Calculated properties

With PET-MAD-S 1.6 (machine-learned potential), we obtain for intermetallic ScLiSn (space group #216) an E<sub>form</sub> of -0.40 eV atom⁻¹.

Calculations on GaNiO3 (space group R-3) with DFT-PBEsol (remark: not the ground state) yield an E<sub>form</sub> of -1.32 eV atom⁻¹.

Calculations on NbTiMo2Si8 (space group Pm) with optB88-vdW (remark: doubtful: it includes the strain energy of another functional's geometry) yield an E<sub>form</sub> of -0.17 eV atom⁻¹.

Calculations on LaCu<sub>2</sub>Ge<sub>2</sub> (lanthanum copper germanide) (space group #139) with DFT (LDA) yield an E<sub>form</sub> of -0.60 eV atom⁻¹.